Simulation summary

GaAlSb2 (Cm) | r2SCAN (remark: doubtful: the cells may differ in a second way, such as a distortion that only some of them made, so their differences needn't come from the stated change) | volume per atom: 23.0 Å³ per atom